Simulation summary

trigonal Ca<sub>2</sub>RuZn<sub>6</sub> (0001) in P-3m1, 11.6 Å thick film; PET-OMAD-S (machine-learned potential); surface energy γ 0.85 J m⁻²
tetragonal UNi<sub>2</sub>P<sub>2</sub> (100) in I4/mmm, 7.4 Å thick film; r2SCAN (remark: doubtful: the cell isn't fully relaxed); surface energy γ 1.77 J m⁻²
tetragonal Zr<sub>2</sub>TiNb<sub>2</sub>N<sub>5</sub> (110) in I4mm, 4.4 Å thick film; HSE12s (remark: doubtful: it includes the strain energy of another functional's geometry); surface energy γ 1.42 J m⁻²
tetragonal CaRuRhAs<sub>2</sub> (100) in I-4m2, 6.1 Å thick film; r2SCAN; surface energy γ 1.38 J m⁻²
tetragonal Pd<sub>4</sub>Ni (101) in I4/mmm, 8.1 Å thick film; vdW-DF-cx; surface energy γ 2.34 J m⁻²
hexagonal Sc<sub>3</sub>IrGa<sub>5</sub> (10-10) in P-62m, 22.8 Å thick film; r2SCAN+SOC (remark: doubtful: it includes the strain energy of another functional's geometry); surface energy γ 1.61 J m⁻²
hexagonal Co<sub>3</sub>Ag (11-20) in P-6m2, 3.9 Å thick film; EAM (force field); surface energy γ 1.74 J m⁻²
orthorhombic BaRhIn<sub>2</sub> (001) in Cmcm, 8.0 Å thick film; PET-OMAD-S (machine-learned potential); surface energy γ 0.83 J m⁻²
alpha-YSF (100), 20.5 Å thick film; HSE06; surface energy γ 0.75 J m⁻²
MoNi5 in P-62m, (10-10) surface, 7.5 Å film; EAM (force field); surface energy γ 1.83 J m⁻²
monoclinic OsBiSe (010) in P2<sub>1</sub>/c, 6.4 Å thick film; SevenNet-l3i5 (machine-learned potential); surface energy γ 0.68 J m⁻²
orthorhombic BaSrMgAs<sub>2</sub> (110) in Cmc2<sub>1</sub>, 13.1 Å thick film; HISS+SOC (remark: doubtful: it includes the strain energy of another functional's geometry); surface energy γ 0.90 J m⁻²
orthorhombic Mg<sub>2</sub>Si (010) in Pnma, 4.2 Å thick film; HSE06 (remark: doubtful: it includes the strain energy of another functional's geometry); surface energy γ 0.78 J m⁻²
CdHg2Zn2Se5 in Imm2, (010) surface, 4.2 Å film; HSE06; surface energy γ 0.19 J m⁻²
tetragonal BaMgGa<sub>3</sub> (100) in I-4m2, 6.8 Å thick film; PBEsol; surface energy γ 0.91 J m⁻²
orthorhombic In<sub>3</sub>Al<sub>2</sub>P<sub>4</sub>As (010) in Imm2, 4.1 Å thick film; PBEsol; surface energy γ 0.64 J m⁻²